Simulation summary

According to HSE06, trigonal CsYSe<sub>2</sub> (space group #164) has a computed E<sub>g</sub>^dir of 2.990 eV.
At the SCAN level, CsCaSb (space group P4/nmm) (on the lattice of CsSrSb) shows a computed E<sub>g</sub>^dir of 1.740 eV.
According to HSE06, tetragonal ZnInAlS<sub>4</sub> (space group #82) has a computed E<sub>g</sub>^dir of 3.389 eV.
At the r²SCAN+D3(BJ) level, monoclinic C<sub>2</sub>Cl<sub>4</sub>S<sub>2</sub> (space group #14) shows a computed E<sub>g</sub>^dir of 3.184 eV.